DFT results

formula; space group; theory; result
Ge₆SSeTe₄; P3m1, trigonal; HSE06; computed lowest direct bandgap 0.961 eV
LaAuAlSi₂; I4mm, tetragonal; r²SCAN+D3(BJ)-ATM; ΔHf -0.57 eV per atom